First-principles data

Calculations on LuTiO3 (Pnma) with r2SCAN+U yield a shear modulus of 75 GPa and a Young's modulus of 199 GPa.

With r2SCAN+rVV10, we obtain for YMoC2 (Pnma) a shear modulus of 115 GPa and a Young's modulus of 291 GPa.

With r2SCAN meta-GGA, we obtain for W6Mo (R-3) a shear modulus of 157 GPa and a Young's modulus of 403 GPa.

With r2SCAN+rVV10, we obtain for Mg3SeS2 (P-3m1) a shear modulus of 55 GPa and a Young's modulus of 132 GPa.

With r2SCAN meta-GGA, we obtain for Hf4NbN5 (I4/m) a shear modulus of 161 GPa and a Young's modulus of 406 GPa.

With DFT (PBEsol), we obtain for Ta3Al2C (P4_132) a shear modulus of 131 GPa and a Young's modulus of 327 GPa.

With r2SCAN meta-GGA, we obtain for Ba2Mg6Si3 (C2/m) a shear modulus of 20 GPa and a Young's modulus of 50 GPa.

With r2SCAN meta-GGA, we obtain for Gd3SbO7 (Cmcm) a shear modulus of 89 GPa and a Young's modulus of 227 GPa.

With r2SCAN meta-GGA, we obtain for Bi5AlGeO12 (C2) a shear modulus of 38 GPa and a Young's modulus of 104 GPa.

With r2SCAN+rVV10, we obtain for La10MgTi7O30 (P3) a shear modulus of 83 GPa and a Young's modulus of 213 GPa.

Calculations on LuThIr4 (F-43m) with r2SCAN meta-GGA yield a shear modulus of 88 GPa and a Young's modulus of 234 GPa.

Calculations on Mn13Ge2 (P-3m1) with r2SCAN meta-GGA yield a shear modulus of 29 GPa and a Young's modulus of 79 GPa.